Calculated properties

Cu2Au3Sb (space group Cmmm)
functional: DFT (r2SCAN)
lowest optical-branch frequency at the BZ center (negative for an imaginary mode): 11.23 cm-1

orthorhombic Ag2 Ge1 Sn1 Te4 (space group Fmm2, #42)
functional: DFT (LDA)
remark: doubtful: it includes the strain energy of another functional's geometry
formation energy: 0.00 eV per atom